{"formula": "Nb2HfN", "sg": "P4/nmm", "xc": "TM", "formation enthalpy [eV per atom]": -0.89}
{"formula": "Pd2CaP4", "sg": "I4/mmm", "xc": "WC", "formation enthalpy [eV per atom]": -0.60}
{"formula": "PdMoTa2", "sg": "Fm-3m", "xc": "MS2", "formation enthalpy [eV per atom]": -0.13}
{"formula": "cesium hexafluoroantimonate", "sg": "Fm-3m", "xc": "DFT-HSE06", "formation enthalpy [eV per atom]": -2.67}
{"formula": "AlHfTi6", "sg": "P-6m2", "xc": "DFT-r2SCAN", "formation enthalpy [eV per atom]": -0.07}
{"formula": "ZrHfLa2Ge2", "sg": "Immm", "xc": "BEEF-vdW", "formation enthalpy [eV per atom]": -0.60}
{"formula": "Ag3CuSi2Se6", "sg": "P1", "xc": "DFT-PBEsol", "formation enthalpy [eV per atom]": -0.23}
{"formula": "Mg2Cd2S3Se", "sg": "P3m1", "xc": "DFT-PBEsol", "formation enthalpy [eV per atom]": -1.00}
{"formula": "B19 MoRh", "sg": "Pmma", "xc": "optPBE-vdW", "formation enthalpy [eV per atom]": -0.20}
{"formula": "Mo2HfC2N", "sg": "P3m1", "xc": "optB86b-vdW", "remark": "doubtful: it includes the strain energy of another functional's geometry", "formation enthalpy [eV per atom]": -0.55}
{"formula": "BaLa2Cd", "sg": "P4mm", "xc": "AM05", "formation enthalpy [eV per atom]": -0.09}
{"formula": "Al3AuCu2Zr3", "sg": "P-62m", "xc": "PET-MAD-S 1.6 (machine-learned potential)", "formation enthalpy [eV per atom]": -0.51}